Computed values

Within LAK on r2SCAN geometries, an H atom (neighbours Ga at 1.70 Å (which has 3 O), Zn at 1.79 Å (3 O), In at 2.41 Å (5 O); nearest O at 2.76 and 2.84 Å) at an O vacancy holding one H (charge +1; as H on metal; the missing O was bonded to 1 In, 1 Ga and 1 Zn; nearest metals Ga at 1.9 Å, Zn at 1.9 Å, In at 2.2 Å, Ga at 3.5 Å and Ga at 3.5 Å) in amorphous phase of InGaZnO4 (3 K/ps quench) (remark: such values missed their lab check, which had only other elements; a learned potential made the glass) is found to have a C_Q(²H) of 0.058 MHz and an EFG asymmetry parameter η of 0.59. Ga-substituted polar orthorhombic Hf0.75Zr0.25O2 with Ga on 6.25% of cation sites and 1.56% of the O sites vacant to compensate it (fully relaxed at zero stress, one Hf23Zr7Ga2O63 special quasirandom structure, uniform switching path that exchanges the polar and spacer layers) was studied in r2SCAN+rVV10, where its mean anion–cation relative displacement equals 0.495 Å and its effective charge per anion over the polarisation reversal path equals -1.95 e. the reaction HCOOH* → HCO* + OH* on Mo(110) precovered with 1.8 CH2CHCHCH2 per nm² (1.12 nm² cell) was studied in rev-vdW-DF2 (remark: this method missed its lab check on clean surfaces' barriers; the layer has a lower arrangement that the search missed), where its energy barrier for the surface reaction from the adsorbed initial state equals 0.19 eV, its reverse reaction barrier with respect to separately adsorbed products equals 1.69 eV and its change in apparent activation energy relative to the clean surface, both measured from the gas phase equals 0.00 eV. B trapped at a vacancy of Al in Ta2AlC [P63/mmc] (B next to 4 Al and 6 Ta, including the vacancy's formation, B taken from α-rhombohedral B, removed Al referred to the pure element) was studied in DFT-r2SCAN (remark: not checked against measurements), where its solution energy E_sol excluding zero-point energy equals 2.58 eV. The recoil ejection of ZnCl from the surface of wurtzite ZnO(10-10), initially bare, with O replaced by 2 Cl at 4.5 per nm² (outward-normal kick to the whole ZnCl group incl. shared ligands, 1 Zn-O, 2 Zn-Cl and 1 Cl-Zn bonds to the surface, Zn 1.23 Å below the highest atom, 1.34 nm² cell, 0 K, one trajectory, 9.182 eV recoil, departing fragment = kicked atoms plus ligands that stayed on them, minus any that broke away) was studied in r2SCAN molecular dynamics (remark: may be off, as the trajectory didn't conserve energy well), where its KE_⊥ of the departing fragment at 13.92 fs equals 8.31 eV, its KE_⊥ of the departing fragment at 25.36 fs equals 7.51 eV, its KE_⊥ of the departing fragment at 39.53 fs equals 6.69 eV, its KE_⊥ of the departing fragment at 54.44 fs equals 5.79 eV, its KE_⊥ of the departing fragment at 70.87 fs equals 4.72 eV and its KE_⊥ of the departing fragment at 88.06 fs equals 3.59 eV. Within transition-state theory on RPBE//r2SCAN+rVV10, the reaction N2H4 → NHNH2* + H* (dissociative adsorption) on pristine InP(110) surface (1.47 nm² slab cell) (remark: r2SCAN+rVV10 missed its lab check on barriers) is found to have a decadic logarithm of the rate per available site in 1/s, from the gas phase over the barrier, at 1 Torr and 300 °C of -6.6, a decadic logarithm of the rate per available site in 1/s, from the gas phase over the barrier, at 1 Torr and 400 °C of -5.5, a log10 of the surface reaction rate constant in s⁻¹, starting from the adsorbed state, at 100 °C of -8.2, a log10 of the surface reaction rate constant in s⁻¹, starting from the adsorbed state, at 200 °C of -4.0, a log10 of the surface reaction rate constant in s⁻¹, starting from the adsorbed state, at 300 °C of -1.2 and a log10 of the surface reaction rate constant in s⁻¹, starting from the adsorbed state, at 400 °C of 0.7. gaseous Mn(OH)(acac) (name: (acetylacetonato)(hydroxo)manganese) was studied in ωB97M-V without VV10//ωB97X-D3(BJ) (remark: not checked against measurements), where its mean static electronic polarizability ⟨α⟩ equals 15.1 Å^3. Within PBE0-D3(BJ)//ωB97X-D3(BJ), an intermediate in the gas-phase formation of Ti(C2H5)Cl3 and Zn(C2H5)(CH3) from Ti(CH3)Cl3 and Zn(C2H5)2 via ligand exchange (singlet, whose only reacting bonds are the old Ti-C and the new Ti-C, off the path) (remark: not checked against measurements) is found to have an enthalpy relative to the separated reactants at 298 K of -46.6 kJ mol⁻¹. an adsorbed Ti monomer on Al(111) stretched biaxially by 3% was studied in DFT-PBEsol (remark: not checked against measurements), where its lowest hopping diffusion barrier equals 0.212 eV and its activation energy for adatom exchange with a surface atom equals 0.258 eV. the (V_O + S) complex near the SiO2/4H-SiC interface, polar faces (in a-SiO2 0.9 Å from interface 1, the Si-face 4H-SiC(0001)/a-SiO2 interface) was studied in DFT-HSE06 (remark: one site in one model; one charge is only metastable; its rebonding leaves an atom further out short of a bond; this method missed its lab check), where its defect level (+2/+1) above EV of 4H-SiC equals -0.30 eV. the step Al(N,N'-dimethylacetamidinate)(CH3)* → Al(N,N'-dimethylacetamidinate)* + CH3* on Cu(111) (Me-amd: N,N'-dimethylacetamidinate) was studied in rev-vdW-DF2 (remark: this method missed its lab check), where its energy barrier for the surface reaction from the adsorbed initial state equals 0.89 eV. octafluorocyclobutane adsorbed on a free monolayer of WS2 (molecularly adsorbed at 0.72 per nm²) was studied in r2SCAN+rVV10, where its q_ads (Bader, net) equals -0.04 e and its vacuum-level change caused by the adsorbate equals -0.03 eV. an SnS-type monolayer of PbSnSe2 (Sn and Se above, Pb and Se below) (in a form with no polar shift, on its own relaxed lattice) was studied in DFT (LDA) (remark: not checked against measurements; it has no polar well), where its energy difference ΔE relative to the polar phase equals 0.01 meV per 4-atom cell. a Si vacancy near the interface of SiO2 on Si(111) (7.8 Å into the Si from interface 2, at a site bonded to 4 Si) was studied in DFT-HSE06 (remark: one site in one model; one charge is only metastable; this method missed its lab check), where its charge transition level above the Si VBM for +2 → +1, at the fixed geometry of the initial charge state equals 0.04 eV, its Franck-Condon shift in the final state of the +2 → +1 charge transition equals 0.14 eV, its charge transition level above the Si VBM for +1 → +2, at the fixed geometry of the initial charge state equals -0.34 eV, its Franck-Condon shift in the final state of the +1 → +2 charge transition equals 0.24 eV and its mass-weighted atomic displacement on charge capture or emission, ΔQ (+2/+1) equals 5.3 amu^½ Å. ferroelectric orthorhombic (Pca2_1) Hf0.5Zr0.5O2 with 3.12% uncompensated oxygen vacancies (per O site) ((001) layer strained biaxially by -2%, random alloy modelled by a single Hf16Zr16O62 SQS, no domain walls, long axis as 1 and polarization direction as 3, fluorite taken as the nonpolar reference) was studied in r2SCAN+rVV10, where its clamped-ion piezoelectric constant e33 equals 0.69 C/m2, its ion-relaxation contribution to e33 equals -1.97 C/m2 and its elastic stiffness coefficient C33, clamped-ion contribution equals 437 GPa. Cl_Se in rhombohedral Bi2Se3 [R-3m, no. 166] (substitutional on Wyckoff letter c (multiplicity 6), bismuth coordination number 3, mean neighbour distance 2.85 Å) was studied in r2SCAN+rVV10 with HSE06 band edges (remark: a further charge may be stable; this method missed its lab check), where its maximum stable charge state, q_max equals 1 e and its lowest stable charge state equals 0.00 e. Within r2SCAN+rVV10, the reaction Ta-N + HCl → Ta-Cl + H-N of one molecule with one Ta-N bond in amorphous Ta3N5 (at one 2.04 Å bond picked as typical, with the attacked Ta bonded to 5 N, and the leaving N to 4 Ta at angles of 97°, 98° and 140° to the bond, in the product) (remark: a learned potential made the glass; other bonds change too; the molecule splits at another bond first; the attacked bond doesn't fully break) is found to have a separation between the Ta under attack and the departing N of 2.10 Å, an internuclear distance r between the attacked tantalum and the chlorine of the attacking molecule of 2.50 Å, a distance between the Cl of the molecule and the transferred H of 3.67 Å and an interatomic distance between the departing N and the migrating H of 1.05 Å. Decohesion between adjacent (10-10) planes in Hf [P6_3/mmc, no. 194] (interlayer spacing 1.84 Å at the cleavage plane) was studied in r2SCAN+rVV10 on r2SCAN geometries (remark: not checked against measurements; r2SCAN probably overstates the clean faces' magnetism), where its relaxed W_sep (1×1 cell, total for the two surfaces) equals 4.52 J/m^2, its sum of the unrelaxed surface energies of the two cleavage faces (γ1 + γ2) equals 4.58 J/m^2 and its rigid-block cohesive strength estimated at the separation of maximum traction in r2SCAN equals 22.4 GPa. The band of the bend of OH bonded to In and Si (one mode per cell) at the reacting site before the step In-O-H* + HfCl4 → In-O-HfCl3* + HCl (earlier: InMe3 binds at O-H and loses Me as CH4, then H2O replaces the grafted group's Me with OH, releasing CH4 (twice)) on OH-terminated α-cristobalite SiO2(101) with 4.9 single Si-OH groups per nm² (lateral cell size 1.6 nm²) was studied in r2SCAN+rVV10 (remark: such values missed their lab check in r2SCAN+rVV10), where its harmonic vibrational frequency equals 1111 cm^-1. Within RPBE on r2SCAN geometries, interstitial Pd in amorphous Ni50Zr50 (initially placed in the largest voids and relaxed, averaged over sites) (remark: not checked against measurements; a learned potential made the glass) is found to have a solution energy referenced to bulk Pd of -0.74 eV and an E_sol(TS) of the lowest-barrier hop, ref. bulk Pd of 0.16 eV. the gas-phase ion-pair formation e⁻ + MnCp(CO)(NH3) → MnCp(NH3)⁻ (as loosely held pieces) + CO⁺ + e⁻ was studied in B2GP-PLYP-D3(BJ)//ωB97X-D3(BJ) (remark: not checked against measurements; a ground state's spin is unsure; spin-contaminated), where its thermochemical threshold Eth(0 K) equals 13.90 eV. Within ωB97M-V//ωB97X-D3(BJ), the gas-phase dissociation Pt(CO)3(PMe3) → Pt(CO)3 + PMe3 (remark: not checked against measurements) is found to have a D_0 of 1.20 eV. Within DFT-HSE06, Ir_In in c-In2O3 (In sublattice position coordinated by 6 O atoms, mean separation 2.18 Å, total spin magnetization 2 μB (charge state +2), 1 μB (charge state +1)) (remark: such values missed their lab check) is found to have an emission bandwidth at 0 K for electron capture by a center of charge +2 of 0.47 eV. Within r2SCAN with HSE06 band edges, Mg on Si's site in GeSi3 [P-4m2] (an ordered alloy, on the 2g site with 2 Si + 2 Ge neighbours at a mean 2.38 Å, in the growth that favours it most, with chemical potentials relative to the elements of -0.53 eV for Mg and 0 eV for Si) (remark: not checked against measurements) is found to have a defect formation energy ΔHD,q (q = -1, EF = EV) of 3.25 eV, a defect formation energy ΔHD,q (q = -2, EF = EV) of 3.98 eV and an E_form (EF at midgap) of 2.79 eV. Within r2SCAN+rVV10, the reaction Nb-O + HCl → Nb-Cl + H-O of one molecule with one Nb-O bond in amorphous Nb2O5 (at one 2.09 Å bond picked for a low transition state, with the attacked Nb bonded to 5 O, and the leaving O to 2 Nb at an angle of 127° to the bond) (remark: this method missed its lab check on reaction energies; a learned potential made the glass; other bonds change too; the search is unsure in glasses with a metal; the molecule falls apart with no barrier; the attacked bond doesn't fully break) is found to have a reaction energy ΔE referenced to the isolated molecule and the bare glass, negative if favorable of -1.20 eV. Within HSE06 on r2SCAN geometries, an O atom (bonded to 3 In; 3.69 Å from the defect) at an O vacancy with one H 4.1 Å away (charge -1; as H on metal; the missing O was bonded to 3 In and 1 Ga; the metals nearest to the vacant site are In at 1.6 Å, In at 1.7 Å, In at 2.5 Å, In at 3.3 Å and In at 3.4 Å) in a-InGaZnO (In:Ga:Zn = 4:1:1) (remark: such values missed their lab check; a learned potential made the glass; it may ionize in a larger cell; metals trap two of the electrons, and in HSE06 such forms are almost never as stable as charge +1) is found to have an electric quadrupole coupling constant C_Q of the O-17 nucleus of 6.12 MHz. Within r2SCAN+rVV10//rev-vdW-DF2, the reaction Si2H6* → SiH3SiH2* + H* on Si-terminated TaSi2(10-12) precovered with 7.9 CH3 per nm² (1.53 nm² cell) (remark: the same calculation in rev-vdW-DF2 missed its lab check on clean surfaces' barriers; the layer has a lower arrangement that the search missed; the layer rearranges into a higher form than its reference, and a lower one may exist; the barrier may be too low, as DFT didn't follow the whole path; any barrier to entering the layer is left out) is found to have a transition-state energy relative to the gas-phase reactant of -0.18 eV. Within r2SCAN+rVV10, one O atom on free-standing monolayer 1H-MoS2 with two S vacancies, one in each face and as close as they can be (where it lands) is found to have a highest harmonic wavenumber of the guest with the sheet frozen of 553 cm^-1, an ω_harm of the guest (2nd highest mode, fixed sheet) of 499 cm^-1 and a 3rd highest guest harmonic frequency in the rigid-membrane approximation of 490 cm^-1. Bi_Hf in zircon-type HfSiO4 (charge 0, spin 1/2, about D2d symmetry, nucleus: Si with 4 O at 1.62 to 1.63 Å, 3.67 Å from the atom with the most spin, mean of 4 alike) was studied in DD-PBE0 on HSE06 geometries (remark: the isotropic part lacks core polarization), where its isotropic hyperfine constant a(²⁹Si) equals -6.33 MHz and its anisotropic ²⁹Si hyperfine constant b (A∥ = a + 2b) equals -1.43 MHz. The In_Hf–Lu_Hf pair in monoclinic HfO2 [P2_1/c, no. 14] (spin-polarized, total moment 1 μB at charge state -1 and 0 μB at charge state -2, not the lowest-energy structure but a metastable one at charge state -2) was studied in DFT-r2SCAN (remark: one charge is never the lowest (negative U); the pair isn't bound at some charges; the host also self-traps holes; such energies were too low in their lab check), where its vertical optical ionization energy, hole to the valence band, initial charge state -1 equals 1.09 eV. An O atom (of a hydroxyl; neighbours Ga at 1.90 Å (which has 4 O), Ga at 1.93 Å (4 O); H at 1.000 Å; 1.0 Å from the defect) at interstitial H (charge +1; as a hydroxyl; nearest metals Ga at 2.4 Å, Zn at 2.5 Å, Ga at 2.5 Å, Ga at 2.6 Å and Zn at 3.3 Å) in a-GaZnO (Ga:Zn = 2:1) was studied in r2SCAN ΔSCF (remark: a learned potential made the glass; without the cell's charged background, about 0.2 eV higher per unit of positive charge), where its XPS chemical shift ΔEb of the O 1s level relative to its mean in the defect-free film equals 1.90 eV. The Zr_Al–Zr_Al pair in α-Al2O3 (charge -1, spin 1/2, about Ci symmetry, nucleus: Al with 6 O at 1.82 to 1.99 Å, 3.24 Å from the atom with the most spin, mean of 2 alike) was studied in PBEsol on HSE06 geometries (remark: the isotropic part lacks core polarization), where its isotropic component of the aluminum-27 hyperfine interaction equals 26.5 MHz and its axial part b of the aluminum-27 hyperfine interaction (A∥ = A_iso + 2b) equals 0.49 MHz.